First-principles data

Sr4Ag [Pm-3m] by r²SCAN -> isotropically averaged Drude plasma energy 3.067 eV, direction-averaged resistivity scaling figure of merit (ρ_0λ) 25.75 10⁻¹⁶ Ω m²
Al4As3Sb [Amm2] by LDA -> lowest optical-branch frequency at the BZ center (negative for an imaginary mode) 56.32 cm-1
V2Os3 [I4/mmm] by r²SCAN -> mean atomic volume 13.8 Å³/atom
Cs2CdSe2 [Ibam] by GGA-PBEsol -> direction-averaged optical dielectric constant 4.519, isotropically averaged refractive index n(λ → ∞) 2.126
CoGe2 [Cmce], -0.75% biaxial strain in the (001) plane by r²SCAN -> DOS near E_F (about ±0.4 eV) 0.382 states/eV per atom, strain energy 1.478 meV atom⁻¹, average in-plane normal stress (+ tensile, − compressive) -2.276 GPa
Li3Zr3PdPt2Ga3 [Imm2] by r2SCAN+D3(BJ)-ATM -> mean atomic volume 15.5 Å³/atom
KNaPH [P3m1] by GGA-PBEsol -> hole effective mass (harmonic mean over directions) 1.021 m_e, shear modulus (VRH average) 9.72 GPa, Young's modulus (Voigt–Reuss–Hill average) 24.92 GPa, elastic modulus C11 47.50 GPa, elastic modulus C12 19.41 GPa
stannous telluride [P63/mmc] by GGA-PBEsol -> calculated direct band gap 0.338 eV; vs experiment: SnTe (NaCl type, Fm-3m): band gap = 0.18 eV (300 K)
Ba2Pt2Zn [R-3m] by GGA-PBEsol -> mean atomic volume 32.8 Å³/atom
MgCdSe2 [P-4m2], under biaxial strain of -0.75% in the (100) plane by HSE06 -> calculated direct band gap 2.358 eV
Ag2CaPbCl6 [R3] by MACE-MPA-0 (machine-learned potential) -> formation energy from the elements -1.36 eV atom⁻¹
Cs2NaLuF6 [Fm-3m] by SevenNet-l3i5 (machine-learned potential) -> mean atomic volume 18.9 Å³/atom
HfAuIn [F-43m] by GGA-PBEsol -> formation energy from the elements -0.45 eV atom⁻¹
ScGaAlN3 [P63mc] by r²SCAN -> mean atomic volume 12.0 Å³/atom
FrGaS2 [C2/c] by r2SCAN+rVV10 -> hole effective mass (harmonic mean over directions) 2.268 m_e
NbV2Zn3 [C2/m] by HISS -> calculated E_gap 0.00 eV